DFT results

compound  symmetry  case  functional  result  measured
aluminum tantalate (AlTaO4)  Cmc21, no. 36  -  PBE  lattice constant a 3.629 Å; lattice parameter b 16.12 Å; c-axis lattice parameter 5.025 Å; ρ 6.146 g/cm³; mean nearest-neighbour distance 1.849 Å  AlTaO4 (alumotantite, Pbcn): density 7.47 g/cm³
CoPd3Ge2Si2  Pm, no. 6  at a pressure of 3 GPa  r2SCAN  lattice constant a 5.592 Å; lattice parameter b 3.364 Å; c-axis lattice parameter 6.090 Å; ρ 8.402 g/cm³; mean nearest-neighbour distance 2.386 Å; shortest center-to-vertex distance in the Si coordination polyhedron 2.306 Å  -
Ge5Sn  P2/m, no. 10  -  PBEsol  lattice constant a 7.153 Å; lattice parameter b 4.123 Å; c-axis lattice parameter 10.09 Å; ρ 5.379 g/cm³; mean nearest-neighbour distance 2.495 Å; lattice parameter β (conventional cell) 90.03 °  -
Hf5CN4  R-3m  -1.2% biaxial strain in the (0001) plane  PBEsol  lattice constant a 3.162 Å; c-axis lattice parameter 39.47 Å; ρ 14.00 g/cm³; mean nearest-neighbour distance 2.241 Å; shortest center-to-vertex distance in the C coordination polyhedron 2.245 Å; distance from C to its farthest first-shell neighbor 2.245 Å  -
Cd3Zn3S5Se  Pmm2, no. 25  -  PBEsol  lattice constant a 3.680 Å; lattice parameter b 5.313 Å; c-axis lattice parameter 11.18 Å; ρ 5.868 g/cm³; mean nearest-neighbour distance 2.551 Å  -
PtPdGeSi  Pm, no. 6  -  LDA  lattice constant a 5.650 Å; lattice parameter b 3.544 Å; c-axis lattice parameter 6.014 Å; ρ 11.09 g/cm³; mean nearest-neighbour distance 2.439 Å; lattice parameter β (conventional cell) 90.01 °  -
CuAl5  Pmmn, no. 59  at a pressure of 4.5 GPa  r2SCAN  lattice constant a 2.792 Å; lattice parameter b 13.54 Å; c-axis lattice parameter 4.596 Å; ρ 3.792 g/cm³; mean nearest-neighbour distance 2.655 Å; shortest center-to-vertex distance in the Cu coordination polyhedron 2.633 Å  -
Mn2ZnTe3  P-3m1, no. 164  -1% [0001] uniaxial strain  PBEsol  lattice constant a 3.919 Å; c-axis lattice parameter 9.841 Å; ρ 7.080 g/cm³; mean nearest-neighbour distance 2.780 Å; shortest center-to-vertex distance in the Mn coordination polyhedron 2.764 Å; distance from Mn to its farthest first-shell neighbor 2.767 Å  -